{"formula": "oxygen vacancy in TiN(001)/amorphous Ta2O5/TiN(001) capacitor stack with 5.2 nm⁻² of additional oxygen", "case": "6.2 Å from the electrode's outer plane at interface 1, in the amorphous Ta2O5, at a site bonded to 3 Ta, 8.6×10¹³ per cm²", "xc": "DFT (r2SCAN)", "remark": "one site in one model; includes a wider rearrangement of the stack; a lone defect's would differ; not checked against measurements", "formation energy with E_F at the electrode Fermi level, relative to O2 molecules [eV]": 3.09, "scavenging reaction energy, this site's O to an inner N site of the electrode with the N pushed interface-ward or into the interface, negative if favorable [eV]": 3.26, "ΔE_scav for O from this site into a N vacancy already present in the electrode (< 0 favourable) [eV]": -1.63, "ΔE for O transfer from this site to the nearest interface (negative = exothermic) [eV]": 1.60}